Within r2SCAN, MgCu2TiO4 (I-4) is found to have an atomic volume of 11.9 A^3/atom.
Within PBEsol, Pb2Hg2ZnSe5 (I-4m2) is found to have an atomic volume of 31.1 A^3/atom.
Within HSE06, RbScGaF7 (Amm2) (+2.4% uniaxial strain along [001]) is found to have an atomic volume of 13.9 A^3/atom.
Within PBEsol, Ca2AlCrF10 (P-1) (at 3 gigapascals) is found to have an atomic volume of 12.7 A^3/atom.